First-principles data

According to r2SCAN+rVV10, the reaction O-H* + Ru(EtCp)(dmpd) → O-Ru(EtCp)* + Hdmpd (Ru(EtCp)(dmpd) = (2,4-dimethylpentadienyl)(ethylcyclopentadienyl)ruthenium) at a full inhibitor layer of butylphosphonic acid (bound by BuPO3H2 + OH* → PC4H10O3* + H2O; 0.7 per nm²) on SiOCH model surface of methylated a-SiO$_{2}$ (2.8 Si-CH$_{3}$/nm², 1.4 OH/nm²) (in-plane cell area 1.45 nm²) (remark: not checked against measurements; one patch of a glass that a learned potential made; the slab may have a lower form; the top may be a constrained point on the way into the layer) has a TS energy relative to separated reactants of 1.34 eV and a shift of the transition-state energy by the inhibitor, inhibited less uninhibited surface, each at its best site of 0.91 eV. At the r2SCAN+rVV10 level, the reaction Mo(CO)6 → Mo(CO)5* + CO* at a full inhibitor layer of octylphosphonic acid (bound by OctPO3H2 → PC8H18O3* + ½ H2; 5.4 per nm²) on bare W(110) (1.48 nm² cell) (remark: not checked against measurements; from a constrained structure, not a true saddle; the inhibitors move aside, over an unknown barrier) shows a TS energy relative to separated reactants of 8.36 eV, an activation barrier from the adsorbed state of 8.87 eV and a shift of the transition-state energy by the inhibitor, inhibited less uninhibited surface, each at its best site of 13.96 eV.